## germanium (space group Fd-3m), (111) cleavage through a layer of substitutional Sn on Ge sites, 1.79 Sn per nm² or 1 per 4 primitive cells of the plane, neutral cell, cut between atomic planes 2.46 Å apart, with Sn in the crystal before cleaving
r2SCAN meta-GGA results
Bader charge of Sn: 0.33 e
shortest Sn-Ge distance: 2.569 Å